Computed values

| compound | system | functional | remark | result |
|---|---|---|---|---|
| the reaction SiCH3* → CH3* + Si* on Al/Cu-terminated η2-CuAl(001) (axes b < c < a) | - | harmonic transition-state theory on optB88-vdW//rev-vdW-DF2 | the same calculation in rev-vdW-DF2 missed its lab check on barriers | decadic logarithm of the forward rate coefficient in s⁻¹ at 200 °C 3.5; decadic logarithm of the forward rate coefficient in s⁻¹ at 300 °C 5.1; decadic logarithm of the forward rate coefficient in s⁻¹ at 400 °C 6.2; 300 °C reverse rate constant per site at unit coverages, log10(k/s⁻¹) 3.0 |
| reaction Ir(CH2CHCHCH2)(Cp)* → Ir(CH2CHCHCH2)* + (Cp)* on Ir(111) precovered with 5.6 CO per nm² | surface cell area 1.61 nm² | harmonic transition-state theory on optB88-vdW//rev-vdW-DF2 | the same calculation in rev-vdW-DF2 missed its lab check on clean surfaces' barriers; the saddle is mainly another motion than the bond's breaking; may be too fast, as any rise to the separated fragments isn't counted | decadic logarithm of the forward rate coefficient in s⁻¹ at 200 °C 0.7; decadic logarithm of the forward rate coefficient in s⁻¹ at 300 °C 2.6; decadic logarithm of the forward rate coefficient in s⁻¹ at 400 °C 3.9 |
| the reaction Ru(cymene)(tmm)* + O* → Ru(CH2C(CH)CH2)(cymene)* + OH* on Ru(0001) precovered with 5.0 O per nm² | 1.59 nm² cell, cymene: p-cymene, tmm: trimethylenemethane | harmonic transition-state theory on r2SCAN+rVV10//rev-vdW-DF2 | the same calculation in rev-vdW-DF2 missed its lab check on clean surfaces' barriers; may be too fast, as any rise to the separated fragments isn't counted | lg(kf/s⁻¹) at 200 °C, site-normalised, unit coverages 5.2; lg(kf/s⁻¹) at 300 °C, site-normalised, unit coverages 6.7; lg(kf/s⁻¹) at 400 °C, site-normalised, unit coverages 7.7 |
| dissociation of adsorbed Pt(cyclo[C(CH2)CHCHCHCH])(CH3)3 into Pt(CH3)3* and cyclo[C(CH2)CHCHCHCH]* on Pt(111) | - | harmonic transition-state theory on optB88-vdW//rev-vdW-DF2 | the same calculation in rev-vdW-DF2 missed its lab check on barriers; an adsorbate's ring lies on the surface, and has nearly left its metal | decadic logarithm of the forward rate coefficient in s⁻¹ at 200 °C 12.6; decadic logarithm of the forward rate coefficient in s⁻¹ at 300 °C 12.6; decadic logarithm of the forward rate coefficient in s⁻¹ at 400 °C 12.6 |